Computed values

Formula, Symmetry, Method, VB spin splitting [meV], Valence-band spin-splitting constant [eV Å], Conduction-band spin splitting [meV], Linear spin-splitting coefficient of the conduction band [eV Å]
Tl3PbCd2F9, "P-3m1, #164", r2SCAN with spin–orbit coupling, 0.00, 0.00, 0.00, 0.00
BaSnOS, "Pbcm, #57", r2SCAN with spin–orbit coupling, 0.00, 0.00, 0.00, 0.00
Tl2SeBr4Cl2, "I4/mmm, #139", r2SCAN with spin–orbit coupling, 0.00, 0.00, 0.00, 0.00
La2WO6, P21/c, r2SCAN with spin–orbit coupling, 0.00, 0.00, 0.00, 0.00